At the r2SCAN level, the boron-silicon pair (B(Si)–Si(i)) in diamond cubic Si (spin state with total moment 0 μB for defect charge +1 and 1 μB for defect charge 0) (remark: one charge is never the lowest (negative U)) shows a configuration-coordinate difference ΔQ between the q = +1 and q = 0 equilibrium geometries of 4.78 amu^½ Å and a largest single-atom relaxation between charge states +1 and 0 of 0.58 Å.
According to r2SCAN+rVV10//rev-vdW-DF2, solid Ti(C5H4tBu)2Cl2 (molecular crystal, space group P212121, 4 formula units per primitive cell) (remark: the same calculation in rev-vdW-DF2 missed its lab check on differences between like compounds) has a sublimation energy excluding zero-point and thermal contributions of 147.5 kJ/mol and a heat of sublimation at 298 K of 142.5 kJ/mol.
At the r2SCAN+rVV10 level, single Ta atom on free-standing monolayer 1H-MoSe2 with a V_MoSe3 vacancy complex (one Mo and three neighbouring Se, cut from the upper face) (at its adsorption site for approach from above, sheet supercell of 77 atoms) shows a highest occupied level relative to vacuum on the atom side of -5.30 eV and an absolute LUMO level on the vacuum scale, atom side of -4.89 eV.
At the PBEsol ΔSCF on r2SCAN+rVV10 geometries level, an O atom (in C2H5O; bonded to C, and to 3 Zn of the surface) of the adsorbed product of the step OH* + EtOH → OEt* + H2O on hydroxyl-terminated wurtzite ZnO(0001) with bridging OH at a surface density of 5.6 nm⁻² (areal coverage of 0.92 per square nanometer) (remark: the slab has an unscreened polarization field; the slab's own field lowers the top's lines by roughly 0.2 eV against the substrate's; the product may have lower forms) shows a BE(O 1s) relative to E_vac of the surface prior to adsorption (single-line experimental calibration) of 534.40 eV and an O 1s core-level shift with respect to the substrate line of 0.88 eV.
At the ωB97M(2) with measured sublimation enthalpies and rev-vdW-DF2's formation energy of the solid level, the reaction RuCp2(g) + 15/4 Al(CH3)3(g) → RuAl(s) + 11/4 AlCp(g) + 15/2 CH4(g) (remark: the same calculation in ωB97M-V missed its lab check) shows a reaction enthalpy at 298 K of -1.16 eV.
At the r2SCAN level, Ru substituting for Ti at the coincidence interface of C54 TiSi2(001) with Ti-terminated TiN(111) (most favourable site, one solute atom every 1.38 nm², surface cells coinciding 7:19, rotation angle 4.2°, TiN strained -3.1%/-3.6%, a-shortest, c-longest axis setting) (remark: an idealized interface, with no sites tried inside the TiN; may not be fully relaxed; the host has moments that may be an artifact; the interface was relaxed in a higher electronic state) shows a nearest Si neighbor distance of the Ru solute of 2.39 Å, a nearest Ti neighbor distance of the Ru solute of 2.91 Å, a Bader charge of the Ru solute of -1.27 e, a Hirshfeld spin moment of the Ru solute of 0.00 μ_B and a ruthenium solute atomic volume from Voronoi analysis of 13.9 Å^3.
According to optB86b-vdW, α-In2Se3-structured In2S3 bilayer, face to face through the fourfold sides, AcBbA BcCaB → AcBbA CaAbC sliding (under -2% biaxial strain, stacking listed bottom to top, anions in uppercase) (remark: not checked against measurements; a layer's own planes slip at some shifts, so it may keep its form only by symmetry) has an in-plane lattice constant held at that of the equally strained single layer of 3.805 Å, a change in the electrostatic potential step (top vacuum minus bottom vacuum) of -0.7 mV, a switchable 2D polarization (half the absolute change in out-of-plane dipole moment per unit area) of 0.003 pC/m and a maximum shear stress along the interlayer sliding path of 322 MPa.
At the HSE06 on r2SCAN geometries level, an In atom (neighbours O at 2.10, 2.10, 2.11, 2.16 and 2.45 Å; nearest metal In at 3.09 Å; 4.9 Å from the defect) at an O vacancy holding one H (charge 0; as H on metal; the missing O was bonded to 1 Ga and 2 Zn; nearest metals Zn at 1.6 Å, Zn at 2.0 Å, Ga at 2.3 Å, In at 3.1 Å and Ga at 3.4 Å) in amorphous In-Ga-Zn-O (In:Ga:Zn = 5:1:3) (remark: not checked against measurements; a learned potential made the glass; it may ionize in a larger cell; this method's Ga and In couplings were 30 to 70% too small in two measured radicals; the isotropic part lacks core polarization; this form is never the stable one in HSE06) shows an isotropic ¹¹⁵In HFCC of 208 MHz, a principal value of A(¹¹⁵In) with the smallest magnitude of 198 MHz, a second-strongest principal hyperfine coupling to the indium-115 nucleus of 200 MHz and a largest-magnitude eigenvalue of the In-115 hyperfine matrix of 225 MHz.
At the PBEsol ΔSCF on r2SCAN+rVV10 geometries level, a Cl atom (in Cl4Mo; bonded to Mo, and to Ir of the surface; Cl-Mo 2.50 Å, Cl-surface Ir 2.40 Å; one of 2 alike) of reacted MoCl5 (split into Cl4Mo (on Ir and O) and Cl (on Ir)) on 0.25 ML O(fcc)/Ir(111)-(2×2) (areal coverage of 0.98 per square nanometer) (remark: its lab check passed, but had no case like this; other products may be lower) shows a Cl 2p3/2 BE (vs. EF, one-point calibration to experiment) of 198.24 eV.
According to rev-vdW-DF2, Mo((CH3)3CN)2Cl2 adsorbed on Mo(110) precovered with 11.4 Si per nm² (periodic surface cell of 1.75 square nanometres) (remark: this method missed its lab check on clean surfaces; the surface itself rearranges; an adsorbed state may be short-lived; it may split as it lands; the clean surface was searched harder than the layer) has an adsorption energy relative to that on the clean surface (positive = destabilized) of 3.00 eV.
At the r2SCAN+rVV10 level, the reaction Al-O + NH3 → Al-NH2 + H-O of one molecule with one Al-O bond in a-LaAlO3 (product, at a typical 1.81 Å Al–O bond, attacked Al bonded to 4 O, leaving O to 2 Al and 2 La at 94°, 97° and 158° to the bond) (remark: a learned potential made the glass; other bonds change too; the attacked bond doesn't fully break; the search may have missed a lower form) shows an Al–O distance (attacked atom to leaving atom) of 1.94 Å, a distance between the attacked Al and the N of the molecule of 2.01 Å, an internuclear distance r from the transferred H to the N of the attacking molecule of 2.45 Å and an interatomic distance between the departing O and the migrating H of 1.00 Å.
At the r2SCAN+rVV10 on rev-vdW-DF2 geometries level, an ordered monolayer of the thiol C2H6S (R-SH → RS* + ½ H2, R = ethyl) on bare Rh(111) substrate (coverage 4.6 molecules nm⁻², 2 per surface cell) (remark: not checked against measurements) shows a ΔE_rxn per molecule (vs uncoated surface + gas, negative if favourable) of -2.19 eV and a WF of the uncoated surface of 5.25 eV.
According to PBEsol on r2SCAN+rVV10 geometries, a zero-bias MIM junction of FE ZrO2(001) (Pca2_1) with Mo(110) on both sides (8 cation planes thick, bcc Mo strained to fit the film, abrupt single-domain model, polarization counted from cubic fluorite, with 1/2 O added and 1/2 H added for each outermost cation at its top interface, at the bottom electrode) (remark: the same calculation in r2SCAN+rVV10 missed its lab check; includes any change in the interface's bonding) has an n-type SBH difference between polarization states (away from minus toward the electrode) of 0.03 eV.
At the ωB97M-V//ωB97X-D3(BJ) level, the pre-reaction complex of the gas-phase protolysis YCl3 + N2H4 → Y(NH2NH)Cl2 + HCl (S = 0) (remark: not checked against measurements) shows a 298 K enthalpy referenced to the isolated reactants of -153.4 kJ/mol.
According to PBE0-D3(BJ)/SMD//B3LYP-D4, Sn–N bond cleavage in Sn(OH)3-NHSn(OH)3 (a cluster model of an oxidized tin nitride surface) by HF in aqueous solution (microsolvated by 3 extra waters, 1 mol/L etchant, metal binds the entering ligand first) (remark: this method missed its lab check; includes the metal's uptake of water; the metal may hold too few waters; forms with a further bridge, which can be much lower, were left out) has a ΔG of the intermediate vs. separated reactants (bond intact, new ligand other than H2O on the metal, 25 °C) of -114.3 kJ/mol, a ΔG‡ of the second TS (Sn–N scission with H transfer, 25 °C) measured from the separated reactants of -46.4 kJ/mol and a Gibbs free energy change from the separated reactants to the product complex at 25 °C of -122.4 kJ/mol.
According to r2SCAN, an O atom (bonded to 4 In; 3.42 Å from the defect) at an O vacancy with one H 3.7 Å away (charge -1; as H on metal; the missing O was bonded to 3 In; the metals nearest to the vacant site are In at 1.9 Å, In at 2.0 Å, In at 2.4 Å, In at 2.7 Å and Zn at 4.0 Å) in amorphous In-Zn mixed oxide with a molar In-to-Zn ratio of 5:1 (remark: not checked against measurements; a learned potential made the glass; the structure isn't a minimum in HSE06; it may ionize in a larger cell; metals trap two of the electrons, and in HSE06 such forms are almost never as stable as charge +1; without the cell's charged background, about 0.2 eV higher per unit of positive charge; with the core hole its sign may differ) has an O 1s XPS binding energy shift (initial-state approximation) referenced to the mean of all O sites in the defect-free film of 0.30 eV and an initial-state oxygen 1s core-electron binding energy minus that of the same atom without the defect of -0.15 eV.
According to HSE06 at r2SCAN's lattice, the boron-vacancy pair (BMg–VO) in rock-salt MgO (charge +2, Cs symmetry, local vibrational mode: the 2nd highest of 4) (remark: its lab check passed, but had no case like this) has a harmonic frequency of 1172 cm^-1.
At the r2SCAN+rVV10 level, SiH3(NiPr2) adsorbed on hydroxylated bixbyite In2O3(111), with 3.4 bridging OH per nm² (coverage 0.56 per nm², intact) (remark: at best metastable, as a reacted form is lower in r2SCAN+rVV10; a bond of the surface opens) shows a shortest adsorbate–surface H–In distance of 1.97 Å, a shortest adsorbate–surface Si–O distance of 1.77 Å, a largest change in Si–H bond distance upon adsorption of 0.093 Å, a largest change in Si–N bond distance upon adsorption of 0.021 Å and a largest change in C–N bond distance upon adsorption of 0.013 Å.
According to HSE06, bismuth at the yttrium position (BiY) in cubic Y2O3 (charge -3, spin 1/2, on the Y site with 6 O at a mean 2.28 Å, about C1 symmetry, nucleus: O with 4 Y at 2.23 to 2.33 Å, 3.49 Å from the atom with the most spin) (remark: this charge is never the stable one) has a smallest-magnitude principal value of the ¹⁷O hyperfine tensor of -9.92 MHz, an intermediate-magnitude principal value of the ¹⁷O hyperfine tensor of -10.2 MHz, a ¹⁷O A-tensor eigenvalue of largest magnitude of -19.5 MHz and a core-polarization contribution to the ¹⁷O isotropic hyperfine coupling constant of 2.31 MHz.
At the HISS level, As on Si's site next to interstitial H in 4H-SiC (P63mc) (on the quasi-cubic site of Si, net spin 1 μB at charge +1 and 0 μB at charge 0, in a metastable form at charge +1) (remark: one charge is never the lowest (negative U); this method missed its lab check) shows an ε(+/0) − Ev of 0.88 eV and an Ec − ε(+/0) of 2.80 eV.
At the DD-r2SCAN level, cobalt at the boron position (CoB) in cubic BN (F-43m) (spin state with total moment 2 μB for defect charge 0 and 3 μB for defect charge -1) (remark: such values missed their lab check) shows an E(q = 0, Req of q = -1) − E(q = 0, Req of q = 0) of 0.52 eV, an electron–phonon coupling strength (Huang–Rhys factor) in charge state 0, from the geometry of charge state -1 of 5.3, an effective vibrational energy ħΩ of the charge 0 state along the 0/-1 configuration coordinate of 86 meV, an E(q = -1, Req of q = 0) − E(q = -1, Req of q = -1) of 0.57 eV, an electron–phonon coupling strength (Huang–Rhys factor) in charge state -1, from the geometry of charge state 0 of 5.5 and an effective vibrational energy ħΩ of the charge -1 state along the 0/-1 configuration coordinate of 91 meV.
According to r2SCAN+rVV10 with HSE06 band edges, Pd on Mg's site in Mg3CdTe4 (P-43m) (an ordered alloy, in the growth that favours it most, with chemical potentials relative to the elements of -0.45 eV for Pd and -1.76 eV for Mg) (remark: an unsure finite-size correction; not checked against measurements) has a defect formation energy at the valence band maximum (q = +3) of 1.87 eV.
According to rev-vdW-DF2//r2SCAN+rVV10, SiH2(NEt2)2 adsorbed on fluorinated rutile SnO2(110), with 4.7 terminal F and 4.7 bridging F per nm² (non-dissociative adsorption, θ = 0.58 nm⁻²) (remark: not checked against measurements; its spin isn't that in which it was relaxed; the gap nearly closes, so it's sensitive to the cell and method; depends on the slab's thickness; at best metastable, as a reacted form is lower in r2SCAN+rVV10) has an electronic adsorption energy ΔE_ads, exothermic negative of -1.97 eV.
According to r2SCAN, Sc on Ti's site in Ti2CN (I41/amd) (an ordered alloy) has a Sc Bader charge of 1.74 e, a Sc site moment, m(Sc) of 0 μ_B, a defect relaxation volume of 3.6 Å^3, a closest Sc-N contact of 2.17 Å and a closest Sc-C contact of 2.19 Å.
At the r2SCAN level, a Zn atom (bonded to 4 O and 1 H; to 4 O without the defect; 2.10 Å from the defect) at an O vacancy with one H 2.6 Å away (charge -1; as H on metal; the missing O was bonded to 1 In, 1 Ga and 2 Zn; the metals nearest to the vacant site are Ga at 1.6 Å, In at 1.7 Å, Zn at 2.2 Å, Zn at 2.3 Å and Zn at 3.6 Å) in amorphous In-Ga-Zn oxide (In:Ga:Zn = 2:1:1) (remark: not checked against measurements; a learned potential made the glass; metals trap two of the electrons, and in HSE06 such forms are almost never as stable as charge +1; without the cell's charged background, about 0.2 eV higher per unit of positive charge; with the core hole its sign may differ) shows a Zn 1s XPS binding energy shift (initial-state approximation) referenced to the mean of all Zn sites in the defect-free film of -0.16 eV and an initial-state zinc 1s core-electron binding energy minus that of the same atom without the defect of -0.16 eV.
According to G0W0 from r2SCAN + r2SCAN relaxation energies, phosphorus at the zinc position (PZn) in cubic ordered Mg0.125Zn0.875Se (F-43m) (ordered alloy, 24g, Se×4 at 2.46 Å on average) (remark: a charge may not be stable; an unsure finite-size correction; the host's gap may be too narrow; not converged with the cell's size; not checked against measurements) has an ε(3+/2+) − Ev of 0.48 eV.
At the harmonic transition-state theory on RPBE//rev-vdW-DF2 level, the reaction Ru(C2H5)Cp(CO)2* → RuCp(CO)2* + C2H5* on Ru(10-15) precovered with 8.9 CO per nm² (1.69 nm² cell) (remark: the barrier may be far too high, as the path may not begin at the reactant's lowest pose; may be too fast, as any rise to the separated fragments isn't counted; the reactant is unbound in this method, so this means little) shows a log₁₀ of the forward rate constant kf (s⁻¹) at 200 °C of 6.5, a log₁₀ of the forward rate constant kf (s⁻¹) at 300 °C of 7.8 and a log₁₀ of the forward rate constant kf (s⁻¹) at 400 °C of 8.8.
According to r2SCAN+rVV10 on rev-vdW-DF2 geometries, an ordered monolayer of the amine C8H19N (R-NH2 → RNH2*, R = octyl) on bare tetragonal SrTiO3(001), SrO-ended (coverage 4.95 molecules nm⁻², 3 per surface cell) (remark: not checked against measurements) has a ΔE_rxn per molecule (vs uncoated surface + gas, negative if favourable) of -1.39 eV.
At the B2GP-PLYP-D3(BJ)//ωB97X-D3(BJ) level, gaseous SO3 (name: sulfur trioxide) (remark: not checked against measurements; this method's vertical and adiabatic electronic energies are in an impossible order, so at least one is poor) shows an adiabatic ionisation energy of 12.97 eV.
At the DLPNO-CCSD(T)/CBS//B3LYP-D4 plus ωB97M-V/SMD solvation level, the aqueous-phase attack of the H2F3⁻ ion that cleaves the Si–N bond of Si(NH2)(OH)2-NH2 (a cluster representing silicon nitride) (with 3 extra explicit water molecules and 1 M etchant, via an associative route) (remark: this method missed its lab check; the change with temperature is unreliable; ωB97M-V's Si-N barriers are far below those from measured etch rates) shows a log10 of the per-bond transition state theory rate in s⁻¹ at 80 °C in 1 M etchant of 7.2.
At the HSE06 on r2SCAN geometries level, an O atom (bonded to 1 In and 2 Ga; 3.02 Å from the defect) at an O vacancy holding one H (charge -1; as H on metal; the missing O was bonded to 2 Ga and 1 Zn; nearest metals Ga at 1.4 Å, Ga at 2.1 Å, Zn at 2.6 Å, Ga at 2.9 Å and Ga at 3.1 Å) in amorphous In-Ga-Zn-O (In:Ga:Zn = 1:2:1) (remark: such values missed their lab check; a learned potential made the glass; it may ionize in a larger cell; metals trap two of the electrons, and in HSE06 such forms are almost never as stable as charge +1) shows a ¹⁷O quadrupole coupling C_Q (eQV_zz/h) of 4.12 MHz.
At the HSE06 ΔSCF level, a Si atom (bonded to 1 O at 1.61 Å and 3 Si at 2.33 Å; bonded to the added O; 6.4 Å into the Si from the interface) at interstitial O (charge 0; 7.9 Å into the Si from the interface) in a stack of SiO2/Si(110) (remark: atoms' shifts narrowly missed their lab check; one small model of the interface; the frozen core made Si's shifts 12% too large in test molecules) shows a change in the same atom's Si 2p binding energy on introducing the defect of 0.57 eV.